DFT results

At the r²SCAN+rVV10 on rev-vdW-DF2 geometries level, an ordered monolayer of the aminosilane C16H37NSi (O-H* + R-SiMe2(NMe2) → O-SiMe2R* + HNMe2, R = dodecyl) on hydroxylated rutile SnO2(110), with 4.7 terminal OH and 4.7 bridging OH per nm² (3.11 molecules per square nanometre, with 2 in the computational cell) (remark: not checked against measurements; sensitive to the slab's thickness) shows an average reaction energy per adsorbate (uncoated surface and gas as reference, negative = favourable) of -1.21 eV.

According to optB88-vdW on rev-vdW-DF2 geometries, an ordered monolayer of the silanetriol C12H28O3Si (O-H* + R-Si(OH)3 → O-Si(OH)2R* + H2O, R = dodecyl) on hydroxyl-covered m-ZrO$_{2}$($\bar{1}$11) bearing 4.5 bridging OH/nm² (2.25 molecules per square nanometre, with 1 in the computational cell) (remark: not checked against measurements; the silanes aren't cross-linked; protons moved, so the layer isn't quite the equation's product; includes a rearrangement of the surface) has an average reaction energy per adsorbate (uncoated surface and gas as reference, negative = favourable) of -2.77 eV.

According to rev-vdW-DF2, an ordered monolayer of the sulfonic acid C6H6O3S (R-SO3H → RSO3* + ½ H2, R = phenyl) on bare Ru(0001) (4.54 molecules per nm², 2 per cell) (remark: not checked against measurements) has an average reaction energy per adsorbate (uncoated surface and gas as reference, negative = favourable) of -2.14 eV, a reaction energy per unit area relative to the uncoated surface and gas-phase molecules (negative = favorable) of -9.7 eV/nm² and a work function of the unfunctionalized surface of 5.33 eV.

At the BEEF-vdW on rev-vdW-DF2 geometries level, an ordered monolayer of the sulfonic acid C12H26O3S (R-SO3H → RSO3* + H*, R = dodecyl, H* on a surface anion) on unpassivated (0001) face of hexagonal La$_{2}$O$_{3}$ (2.99 molecules per square nanometre, with 2 in the computational cell) (remark: not checked against measurements; includes a rearrangement of the surface) shows an average reaction energy per adsorbate (uncoated surface and gas as reference, negative = favourable) of -3.04 eV.

At the optB88-vdW on rev-vdW-DF2 geometries level, an ordered monolayer of the phosphonic acid C11H25O4P (R-PO(OH)2 → RPO3H* + H*, R = 11-hydroxyundecyl, H* on a surface anion) on unpassivated (10$\bar{1}$0) face of wurtzite ZnO (2.39 molecules per square nanometre, with 2 in the computational cell) (remark: not checked against measurements; protons moved, so the layer isn't quite the equation's product) shows an average reaction energy per adsorbate (uncoated surface and gas as reference, negative = favourable) of -4.48 eV.

According to BEEF-vdW on rev-vdW-DF2 geometries, an ordered monolayer of the alcohol C18H38O (R-OH → RO* + ½ H2, R = octadecyl) on clean cobalt (0001) surface (4.76 molecules per square nanometre, with 1 in the computational cell) (remark: not checked against measurements) has an average reaction energy per adsorbate (uncoated surface and gas as reference, negative = favourable) of -1.54 eV and a work function of the unfunctionalized surface of 5.14 eV.

At the BEEF-vdW on rev-vdW-DF2 geometries level, an ordered monolayer of the carboxylic acid C12H22O2 (R-COOH → RCOO* + ½ H2, R = undec-10-enyl) on bare Au(111) (4.58 molecules per nm², 1 per cell) (remark: not checked against measurements; without the herringbone reconstruction) shows an average reaction energy per adsorbate (uncoated surface and gas as reference, negative = favourable) of -0.14 eV and a work function of the unfunctionalized surface of 5.34 eV.

According to BEEF-vdW on rev-vdW-DF2 geometries, an ordered monolayer of the aminosilane C11H19NSi (O-H* + R-SiMe2(NMe2) → O-SiMe2R* + HNMe2, R = benzyl) on hydroxylated (0001) surface of α-quartz SiO$_{2}$ (geminal silanols, 9.7 OH/nm²) (2.44 molecules per square nanometre, with 2 in the computational cell) (remark: not checked against measurements) has an average reaction energy per adsorbate (uncoated surface and gas as reference, negative = favourable) of -0.81 eV.

According to r²SCAN+rVV10 on rev-vdW-DF2 geometries, an ordered monolayer of the amine C4H11N (R-NH2 → RNH2*, R = butyl) on clean aluminum (111) surface (4.84 molecules per square nanometre, with 1 in the computational cell) (remark: not checked against measurements; a thicker slab binds a little more weakly) has an average reaction energy per adsorbate (uncoated surface and gas as reference, negative = favourable) of -0.87 eV.

At the rev-vdW-DF2 level, an ordered monolayer of the sulfonic acid C18H38O3S (R-SO3H → RSO3* + ½ H2, R = octadecyl) on clean NiAl(110) surface (3.46 molecules per square nanometre, with 2 in the computational cell) (remark: not checked against measurements) shows an average reaction energy per adsorbate (uncoated surface and gas as reference, negative = favourable) of -3.26 eV, a reaction energy per unit area relative to the uncoated surface and gas-phase molecules (negative = favorable) of -11.3 eV/nm² and a work function of the unfunctionalized surface of 4.93 eV.

At the BEEF-vdW on rev-vdW-DF2 geometries level, an ordered monolayer of the amine C4H11N (R-NH2 → RNH2*, R = butyl) on clean TiN(100) surface (3.2 molecules per square nanometre, with 2 in the computational cell) (remark: not checked against measurements) shows an average reaction energy per adsorbate (uncoated surface and gas as reference, negative = favourable) of -0.84 eV and a work function of the unfunctionalized surface of 3.15 eV.

According to rev-vdW-DF2, an ordered monolayer of the phosphonic acid C12H27O3P (R-PO(OH)2 → RPO3H* + ½ H2, R = dodecyl) on bare tetragonal W$_{2}$N(001), of the β-Mo$_{2}$N type (3.64 molecules per square nanometre, with 2 in the computational cell) (remark: not checked against measurements; the uncoated surface has a lower, rebuilt form) has an average reaction energy per adsorbate (uncoated surface and gas as reference, negative = favourable) of -4.37 eV and a reaction energy per unit area relative to the uncoated surface and gas-phase molecules (negative = favorable) of -15.9 eV/nm².